{"compound": "tetragonal AgGa2", "space_group": "I4/mcm", "method": "DFT (r2SCAN)", "width of the photon-energy range with hyperbolic dispersion [eV]": 0.00, "mean imaginary dielectric constant ε₂ due to interband transitions at wavelengths of 800 to 2500 nm": 62}
{"compound": "PtCuZn2", "space_group": "Pmmn", "method": "DFT (r2SCAN)", "width of the photon-energy range with hyperbolic dispersion [eV]": 0.00, "mean imaginary dielectric constant ε₂ due to interband transitions at wavelengths of 800 to 2500 nm": 36}
{"compound": "rhombohedral BaCa2MgIn4", "space_group": "R-3m", "method": "DFT (r2SCAN)", "width of the photon-energy range with hyperbolic dispersion [eV]": 0.00, "mean imaginary dielectric constant ε₂ due to interband transitions at wavelengths of 800 to 2500 nm": 49}
{"compound": "rhombohedral Zr2CBi2", "space_group": "R-3m", "method": "r²SCAN+rVV10", "width of the photon-energy range with hyperbolic dispersion [eV]": 0.46, "mean imaginary dielectric constant ε₂ due to interband transitions at wavelengths of 800 to 2500 nm": 19}
{"compound": "tetragonal ZrNiAs2", "space_group": "P4/nmm", "method": "DFT (r2SCAN)", "width of the photon-energy range with hyperbolic dispersion [eV]": 0.00, "mean imaginary dielectric constant ε₂ due to interband transitions at wavelengths of 800 to 2500 nm": 47}
{"compound": "La2Pt4AlGe3", "space_group": "P-4m2", "method": "DFT (r2SCAN)", "width of the photon-energy range with hyperbolic dispersion [eV]": 0.00, "mean imaginary dielectric constant ε₂ due to interband transitions at wavelengths of 800 to 2500 nm": 33}
{"compound": "tetragonal Ti2Ag3", "space_group": "P4/nmm", "method": "DFT (r2SCAN)", "width of the photon-energy range with hyperbolic dispersion [eV]": 0.00, "mean imaginary dielectric constant ε₂ due to interband transitions at wavelengths of 800 to 2500 nm": 33}
{"compound": "trigonal tin sesquiselenide (Sn2Se3)", "space_group": "P-3m1", "method": "r²SCAN+rVV10", "width of the photon-energy range with hyperbolic dispersion [eV]": 0.00, "mean imaginary dielectric constant ε₂ due to interband transitions at wavelengths of 800 to 2500 nm": 14}
{"compound": "tetragonal Ac2MnScO6", "space_group": "P4/mmm", "method": "r²SCAN+U", "width of the photon-energy range with hyperbolic dispersion [eV]": 0.38, "mean imaginary dielectric constant ε₂ due to interband transitions at wavelengths of 800 to 2500 nm": 1.4}
{"compound": "La2ScSn", "space_group": "P4/mmm", "method": "DFT (r2SCAN)", "width of the photon-energy range with hyperbolic dispersion [eV]": 0.00, "mean imaginary dielectric constant ε₂ due to interband transitions at wavelengths of 800 to 2500 nm": 39}
{"compound": "tetragonal Sr2Pd4Ga3Sn", "space_group": "P-4m2", "method": "DFT (r2SCAN)", "width of the photon-energy range with hyperbolic dispersion [eV]": 0.00, "mean imaginary dielectric constant ε₂ due to interband transitions at wavelengths of 800 to 2500 nm": 44}
{"compound": "rhombohedral Ni3Zn2Al2", "space_group": "R-3m", "method": "DFT (r2SCAN)", "width of the photon-energy range with hyperbolic dispersion [eV]": 0.00, "mean imaginary dielectric constant ε₂ due to interband transitions at wavelengths of 800 to 2500 nm": 30}
{"compound": "trigonal Mg4Pd2Zn3", "space_group": "P-3m1", "method": "DFT (r2SCAN)", "width of the photon-energy range with hyperbolic dispersion [eV]": 0.00, "mean imaginary dielectric constant ε₂ due to interband transitions at wavelengths of 800 to 2500 nm": 24}
{"compound": "tetragonal BaCu4SbP2", "space_group": "P4/mmm", "method": "DFT (r2SCAN)", "width of the photon-energy range with hyperbolic dispersion [eV]": 0.00, "mean imaginary dielectric constant ε₂ due to interband transitions at wavelengths of 800 to 2500 nm": 21}
{"compound": "orthorhombic Ca2Zn3Ga5", "space_group": "Ibam", "method": "DFT (r2SCAN)", "width of the photon-energy range with hyperbolic dispersion [eV]": 0.00, "mean imaginary dielectric constant ε₂ due to interband transitions at wavelengths of 800 to 2500 nm": 20}
{"compound": "orthorhombic NaPd3Si2", "space_group": "Imm2", "method": "DFT (r2SCAN)", "width of the photon-energy range with hyperbolic dispersion [eV]": 0.00, "mean imaginary dielectric constant ε₂ due to interband transitions at wavelengths of 800 to 2500 nm": 26}